Calculated properties

When trigonal Ti6CN (11-22) in P-31c is calculated with PBEsol, the work function Φ is 4.1 eV.
When orthorhombic CaLaGe3 (170) in Cmcm is calculated with r²SCAN, the work function Φ is 3.6 eV.
When the (10-1) surface of Zr6Ni2N in C2/m (no spin) is calculated with r²SCAN, the work function Φ is 3.7 eV.
When monoclinic Pd8Ge2As (201) in C2/m is calculated with r²SCAN, the work function Φ is 4.5 eV.
We ran r²SCAN on hexagonal PrNiSb (10-13) in P63/mmc (no spin) and found that its work function Φ is 2.9 eV.
We ran r²SCAN on the (100) surface of half-Heusler MgPtSb in F-43m and found that its work function Φ is 4.5 eV.
We ran r²SCAN on tetragonal Fe5Pd7 (113) in P4/mmm and found that its work function Φ is 4.7 eV.
When orthorhombic Th5AsSe4 (010) in Immm is calculated with PBEsol, the work function Φ is 2.8 eV.
We ran r²SCAN on zinc-blende CoN (110) (no spin) and found that its work function Φ is 5.1 eV.
We ran r²SCAN on tetragonal Ca3Rh2 (001) in I4/mmm and found that its work function Φ is 2.6 eV.
When trigonal Bi2In2Te5 (0001) in P-3m1 is calculated with rev-vdW-DF2, the work function Φ is 5.1 eV.
We ran r²SCAN on monoclinic Nb5In (31-1) in C2/m and found that its work function Φ is 3.6 eV.
When tetragonal Zr4PdGa (112) in I422 is calculated with r²SCAN, the work function Φ is 3.8 eV.
We ran r2SCAN+rVV10 on rhombohedral PbInTe2 (10-17) in R-3m and found that its work function Φ is 4.4 eV.
We ran r²SCAN on monoclinic Cu9Au5 (100) in C2/m and found that its work function Φ is 4.7 eV.
We ran r²SCAN on orthorhombic Ca2AgAu2 (013) in Immm and found that its work function Φ is 3.2 eV.